Computed values

ScTi4Ir5 (space group P4/mmm) by HSEsol → average DOS within approximately ±0.2 eV of the Fermi level 0.508 states/eV per atom
IrNi3 (space group P4/mmm), (110) surface, 5.5 Å film by DFT (LDA) → average DOS within approximately ±0.2 eV of the Fermi level 1.867 states/eV per atom, spin polarisation near the Fermi level -25.49 %, highest spin magnetic moment among all atomic sites 0.599 μ_B
(110)-oriented cubic YRhSb surface (space group F-43m), 11.4 Å thick film by hybrid DFT (HSE06) → average DOS within approximately ±0.2 eV of the Fermi level 0.494 states/eV per atom
(001)-oriented tetragonal AuAl8 surface (space group I4/mmm), 4.0 Å thick film by DFT (r2SCAN) → average DOS within approximately ±0.2 eV of the Fermi level 0.468 states/eV per atom
(101)-oriented tetragonal Pt5Zn surface (space group P4/mmm), 10.7 Å thick film by optB88-vdW (remark: doubtful) → average DOS within approximately ±0.2 eV of the Fermi level 1.191 states/eV per atom
Ag5Sn (space group Cmmm), (100) surface, 6.3 Å film by DFT (PBEsol) → average DOS within approximately ±0.2 eV of the Fermi level 0.389 states/eV per atom
Pd2Ni2AgIn5 (space group P3m1), (11-20) surface, 4.4 Å film by optPBE-vdW → average DOS within approximately ±0.2 eV of the Fermi level 0.584 states/eV per atom
(100)-oriented tetragonal V8Ir surface (space group I4/mmm), 17.8 Å thick film by r²SCAN+SOC → average DOS within approximately ±0.2 eV of the Fermi level 1.082 states/eV per atom
trigonal LaScNi2Sn2 (space group P-3m1) by r²SCAN+SOC → average DOS within approximately ±0.2 eV of the Fermi level 0.434 states/eV per atom
WSi2C3 (space group Imm2), (100) surface, 6.1 Å film by DFT (r2SCAN) → average DOS within approximately ±0.2 eV of the Fermi level 0.427 states/eV per atom
NbNi2Al5 (space group I4/mmm), (100) surface, 7.9 Å film by hybrid DFT (HSE06) → average DOS within approximately ±0.2 eV of the Fermi level 0.267 states/eV per atom
(001)-oriented triclinic Pd8GaTe2 surface (space group P-1), 12.7 Å thick film by EV93 → average DOS within approximately ±0.2 eV of the Fermi level 0.457 states/eV per atom